DFT results

| crystal | space group | system | method | remark | result | observed |
|---|---|---|---|---|---|---|
| Sc2InN3 | Immm | -3.6% uniaxial strain along [100], other dimensions held | DFT-PBE | - | mh* (harmonic average over directions) 0.562 m0; strain-induced change in total energy 19.75 meV atom⁻¹; σ_uniaxial (tensile > 0) -15.23 GPa | - |
| zinc-blende aluminum phosphide | F-43m, no. 216 | +2.25% (001) biaxial strain | RPBE | - | low-frequency dielectric constant 10.5 | unstrained AlP (zincblende, F-43m): static permittivity 9.8 |
| TiW2NbO8 | Pmmm, no. 47 | at the lattice parameters of TiV2NbO8 | DFT-PBE | - | net magnetization 0.00 μB/atom | - |
| L10 NiCu | - | +3% (100) biaxial strain | EAM (force field) | - | lowest q = 0 optical phonon frequency ν_opt (minus sign if imaginary) 159.6 cm^-1 | - |
| NbTi3Si2Ge2 | Pmmm | +0.75% uniaxial strain along [001] | DFT-PBE | - | longest Ge bond length in the first coordination shell 2.982 Å; average strain perpendicular to the loading direction -0.309 % | - |
| Na3LiO2 | Pn-3m | - | PBEsol+D3(BJ) | doubtful | mh* (harmonic average over directions) 1.442 m0 | - |
| InGa4N5 | I-4m2, no. 119 | - | DFT-r2SCAN | - | mh* (harmonic average over directions) 0.338 m0 | - |
| Pb3SnSTe3 | P4/mmm, no. 123 | +1% (001) biaxial strain | DFT (LDA) | - | strain-induced change in total energy 2.733 meV atom⁻¹; average in-plane stress (tensile positive) 1.419 GPa | - |
| Ni3Sn3Bi | Cm, no. 8 | - | SevenNet-0 (machine-learned potential) | - | ΔEf -0.19 eV per atom | - |
| In2AlAs3 | Pm, no. 6 | - | MS2 | doubtful: it includes the strain energy of another functional's geometry | ΔEf -0.34 eV per atom | - |
| lutetium tantalate (LuTaO4) | P-4m2, no. 115 | - | SevenNet-l3i5+D3(BJ) (machine-learned potential) | without LO-TO splitting | highest phonon wavenumber at q = 0 (without LO–TO splitting) 696 cm^-1 | - |
| fluorite-type cobalt disilicide | - | - | DFT-PBEsol | - | electronic density of states at the Fermi level N(EF) 0.339 states/eV per atom; mean Fermi velocity ⟨vF⟩ 7.613 10⁵ m/s | - |